* MoO(NH<sub>2</sub>)Cl<sub>4</sub>* → MoOCl<sub>4</sub>* + NH<sub>2</sub>* on the Mo/N-terminated β-Mo<sub>2</sub>N(001) surface: rev-vdW-DF2 (remark: the barrier may be too low, as DFT didn't follow the whole path) TS Mo···N distance (bond cleavage) 2.48 Å, ν<sub>imag</sub> of the transition state (magnitude, slab frozen) 142 1/cm, net QTAIM charge on the adsorbate in the transition state -2.38 e, zero-point energy correction to the forward activation energy -0.02 eV